Cs2Se (P63/mmc) by rev-vdW-DF2 => mean atomic volume 40.3 Å³ per atom
rhombohedral Bi2Te3 (R-3m) by GGA-PBE => calculated lowest direct bandgap 0.59 eV; vs measured: smallest direct gap 0.18 eV
tetragonal CdAg2O2 (P41212) by HSE => calculated energy band gap 1.08 eV
hexagonal VZnTlO4 (P63) by r²SCAN => mean atomic volume 17.0 Å³ per atom
monoclinic HgTl2Se2 (C2/m) by r2SCAN+rVV10 => mean atomic volume 31.0 Å³ per atom
tetragonal CdBa2 (I4/mmm) by r²SCAN => crystal density 4.52 g/cc, energy of cohesion 1.98 eV/atom, density of states at the Fermi level 1.05 per eV per atom
rhombohedral MnCo3O6 (R3) by GGA-PBE => largest atom-resolved magnetic moment 2.73 μB, magnetic polarization J 0.13 T, abs(P(E_F)) 93 %, magnetic energy difference ΔE = E_other − E_FM (lowest-energy other order) -5 meV per magnetic atom
triclinic AuPS4 (P-1) by HSE => calculated energy band gap 1.87 eV